Simulation summary

With r²SCAN, we obtain for Zr3AgO (space group Cmcm) an imaginary part of the dielectric constant due to interband transitions at 0.5 eV of 46, an imaginary part of the dielectric constant due to interband transitions at 0.75 eV of 26, an imaginary part of the dielectric constant due to interband transitions at 1 eV of 25, an imaginary part of the dielectric constant due to interband transitions at 1.25 eV of 29, an imaginary part of the dielectric constant due to interband transitions at 1.5 eV of 30 and an imaginary part of the dielectric constant due to interband transitions at 2 eV of 26.

Calculations on monoclinic La₂YCo₂ (space group C2/c) with r²SCAN yield a 5d orbital population per La atom (occupied states) of 2.4, a La 5d-band center vs. EF (occupied states) of -1.73 eV, a 4f orbital population per La atom (occupied states) of 0.2, a La 4f-band center vs. EF (occupied states) of -1.46 eV, a 4d orbital population per Y atom (occupied states) of 2.0 and an Y 4d-band center vs. EF (occupied states) of -1.38 eV.

With r²SCAN, we obtain for monoclinic Y₆Ir₂O (space group P2₁/c) a saturation magnetization of 0.017 T and a P(EF) of 2 %.

Calculations on monoclinic MnFeCo₂Ga₄ (space group C2/m) with r²SCAN yield an atomic volume of 13 Å3/atom.

With HSE, we obtain for orthorhombic C₁₂H₁₄Cl₂N₂ (space group Pnnm) a calculated min. direct gap of 2.92 eV and a calculated band gap with SOC of 2.90 eV.

Calculations on Cs2BaTa6O3Br15 (space group P-31c) with HSE yield a calculated Eg (one spin channel) of 2.41 eV.

With r²SCAN, we obtain for MgPd7Sb2As2 (space group I4/mmm) an electronic density of states N(EF) with SO coupling of 0.44 per eV per atom.

With r²SCAN, we obtain for orthorhombic ScTi₅In₆ (space group Immm) a net magnetization of 0.0 Bohr magnetons per atom.

Calculations on orthorhombic Th₂NiB₁₀ (space group Pbam) with r²SCAN yield a wavelength of the reflectance dip of 510 nm and a dip reflectance of 31 %.

Calculations on trigonal TlRhMo₂O₈ (space group P3̄m1) with r²SCAN yield a heat of formation of -1.7 eV atom⁻¹.

Calculations on rhombohedral NaCa₃IrO₆ (space group R3̄c) with r²SCAN yield a net magnetization of 0.0 Bohr magnetons per atom.

Calculations on rhombohedral Li₃Tl₃VCl₈ (space group R3̄m) with r2SCAN+U+rVV10 shifted to the HSE06 gap yield a long-wavelength index of refraction of 1.95, an ε∞ of 3.78, a n(589 nm) of 2.01, a zero-frequency electronic birefringence Δn(0) of 0.083, a birefringence at 589 nm of 0.076 and an energy at which direct absorption first reaches 1 per micrometre of 4.16 eV.